Simulation summary

When V_O with added Cl near the a-SiO2/a-InGaZnO4 interface (0.8 angstroms inside the InGaZnO4 (amorphous) from interface 1) is calculated with HISS (remark: one site in one model; shallow levels aren't counted), the equilibrium charge state for EF = E_VBM of a-InGaZnO4 is 3 e and the stable charge state with the Fermi level at the conduction band minimum of a-InGaZnO4 is 1 e.
When oxygen vacancy near the a-Al2O3/a-InGaZnO4 interface (distance to interface 2 = 2.5 Å, in a-InGaZnO4, nearest neighbors 1 × Ga, 2 × In, 1 × Zn) is calculated with r²SCAN (remark: one site in one model; shallow levels aren't counted; a nearby site is lower; a lower state of another sort isn't counted; a lower structure may be missing), the equilibrium charge state for EF = E_VBM of a-InGaZnO4 is 2 e and the stable charge state with the Fermi level at the conduction band minimum of a-InGaZnO4 is 0.00 e.